DFT-r2SCAN predicts that the barium strontium osmium oxide Ba₃SrOs₂O₉ (space group P3̄m1, No. 164) has an absolute local spin moment on Os including SOC of 1.11 Bohr magnetons.
r2SCAN+U predicts that EuCrAmZrO6 (space group F-43m) has an absolute local spin moment on Eu including SOC of 6.59 Bohr magnetons, an absolute local spin moment on Cr including SOC of 2.33 Bohr magnetons, an absolute local spin moment on Am including SOC of 5.95 Bohr magnetons and a spin contribution to the total magnetic moment with SOC of 15.82 μB per formula unit.
r2SCAN+rVV10 gives Na2CaNpTe4 (space group P2/m) an absolute local spin moment on Np including SOC of 3.11 Bohr magnetons.
DFT-r2SCAN gives the hafnium molybdenum boride Hf₂MoB₆ (space group P6/mmm, No. 191) an absolute local spin moment on Mo including SOC of 0.42 Bohr magnetons and a spin contribution to the total magnetic moment with SOC of 0.57 μB per formula unit.
r2SCAN+U+rVV10 predicts that the potassium lithium manganese iodide KLiMnI₄ (space group I4̄, No. 82) has an absolute local spin moment on Mn including SOC of 4.56 Bohr magnetons.
DFT-r2SCAN predicts that intermetallic Zr₃WMn₈ (space group P1, No. 1) has an absolute local spin moment on W including SOC of 0.17 Bohr magnetons and a spin contribution to the total magnetic moment with SOC of 0.51 μB per formula unit.
DFT-r2SCAN gives Mn2Ni9Sn (space group P4/mmm) an absolute local spin moment on Mn including SOC of 3.55 Bohr magnetons and a spin contribution to the total magnetic moment with SOC of 11.86 μB per formula unit.
DFT-r2SCAN gives iron platinum (space group Pmma, No. 51) an absolute local spin moment on Fe including SOC of 3.33 Bohr magnetons, an absolute local spin moment on Pt including SOC of 0.43 Bohr magnetons and a spin contribution to the total magnetic moment with SOC of 3.62 μB per formula unit.
DFT-r2SCAN gives intermetallic HfMnRh₄Zn₂ (space group P4/mmm, No. 123) an absolute local spin moment on Mn including SOC of 3.86 Bohr magnetons.
DFT-r2SCAN gives the lanthanum neptunium oxide La₂Np₂O₇ (space group Fd3̄m, No. 227) an absolute local spin moment on Np including SOC of 2.46 Bohr magnetons and a spin contribution to the total magnetic moment with SOC of 5.71 μB per formula unit.
r2SCAN+U gives SnVF4 (space group Cmmm) an absolute local spin moment on V including SOC of 2.26 Bohr magnetons and a spin contribution to the total magnetic moment with SOC of 3.00 μB per formula unit.
r2SCAN+U gives the cesium calcium plutonium bromide CsCaPuBr₆ (space group P3̄1c, No. 163) an absolute local spin moment on Pu including SOC of 4.65 Bohr magnetons and a spin contribution to the total magnetic moment with SOC of 4.86 μB per formula unit.
DFT-r2SCAN predicts that copper(II) tantalate (space group Imm2, No. 44) has an absolute local spin moment on Cu including SOC of 0.66 Bohr magnetons.
DFT-r2SCAN predicts that Al₂CoFeHf₂Ir₂ (space group P4̄m2, No. 115) has an absolute local spin moment on Co including SOC of 1.41 Bohr magnetons.
DFT-r2SCAN predicts that intermetallic FePt₈Cu₂ (space group C2/m, No. 12) has an absolute local spin moment on Fe including SOC of 3.50 Bohr magnetons and an absolute local spin moment on Pt including SOC of 0.13 Bohr magnetons.
r2SCAN+rVV10 gives RuI2Cl2 (space group Cmmm) an absolute local spin moment on Ru including SOC of 0.60 Bohr magnetons and a spin contribution to the total magnetic moment with SOC of 0.78 μB per formula unit.
r2SCAN+rVV10 predicts that KPuBr6 (space group R-3) has an absolute local spin moment on Pu including SOC of 3.23 Bohr magnetons.
DFT-r2SCAN predicts that intermetallic NiPdCuAu (space group I4̄m2, No. 119) has an absolute local spin moment on Ni including SOC of 0.88 Bohr magnetons and a spin contribution to the total magnetic moment with SOC of 0.96 μB per formula unit.
DFT-r2SCAN predicts that MnCmSe₃ (space group Cmcm, No. 63) has an absolute local spin moment on Mn including SOC of 4.00 Bohr magnetons, a Cm spin moment magnitude (with SOC) of 6.63 Bohr magnetons and a spin contribution to the total magnetic moment with SOC of 10.85 μB per formula unit.
DFT-r2SCAN gives the sodium barium mercury fluoride Na₂BaHgF₈ (space group P2/m, No. 10) an absolute local spin moment on Hg including SOC of 0.53 Bohr magnetons.
DFT-r2SCAN gives intermetallic FePt₈Ga₂ (space group C2/m, No. 12) an absolute local spin moment on Fe including SOC of 3.46 Bohr magnetons and a spin contribution to the total magnetic moment with SOC of 4.02 μB per formula unit.
DFT-r2SCAN predicts that intermetallic Ti₂TaRh₃ (space group P2/m, No. 10) has an absolute local spin moment on Ti including SOC of 0.15 Bohr magnetons and an absolute local spin moment on Ta including SOC of 0.20 Bohr magnetons.
r2SCAN+U gives TlPu(AsO4)2 (space group C2/m) an absolute local spin moment on Pu including SOC of 2.62 Bohr magnetons and a spin contribution to the total magnetic moment with SOC of 2.85 μB per formula unit.
DFT-r2SCAN predicts that CrPt5 (space group P-62m) has an absolute local spin moment on Cr including SOC of 3.14 Bohr magnetons.
DFT-r2SCAN gives InW4Se8 (space group F-43m) an absolute local spin moment on W including SOC of 0.15 Bohr magnetons and a spin contribution to the total magnetic moment with SOC of 0.89 μB per formula unit.
r2SCAN+U gives the potassium palladium plutonium oxide K₄PdPu₃O₁₂ (space group Im3̄m, No. 229) an absolute local spin moment on Pd including SOC of 1.05 Bohr magnetons, an absolute local spin moment on Pu including SOC of 2.02 Bohr magnetons and a spin contribution to the total magnetic moment with SOC of 7.66 μB per formula unit.
r2SCAN+rVV10 gives the manganese tin selenide MnSn₃Se₄ (space group Cmmm, No. 65) an absolute local spin moment on Mn including SOC of 4.44 Bohr magnetons.
r2SCAN+rVV10 predicts that the palladium neptunium iodide PdNpI₆ (space group C2/m, No. 12) has an absolute local spin moment on Np including SOC of 3.01 Bohr magnetons.
r2SCAN+rVV10 predicts that the thallium bismuth plutonium selenide Tl₃Bi₂PuSe₆ (space group C2/m, No. 12) has an absolute local spin moment on Pu including SOC of 4.63 Bohr magnetons.
DFT-r2SCAN gives the lithium uranium vanadium selenide Li₂UV₂Se₆ (space group C2/m, No. 12) an absolute local spin moment on U including SOC of 1.62 Bohr magnetons, an absolute local spin moment on V including SOC of 2.04 Bohr magnetons and a spin contribution to the total magnetic moment with SOC of 5.93 μB per formula unit.
r2SCAN+rVV10 predicts that Tl3In3USe8 (space group R-3m) has an absolute local spin moment on U including SOC of 1.83 Bohr magnetons.
DFT-r2SCAN gives Sc6CSb2 (space group Fm-3m) an absolute local spin moment on Sc including SOC of 0.30 Bohr magnetons and a spin contribution to the total magnetic moment with SOC of 4.12 μB per formula unit.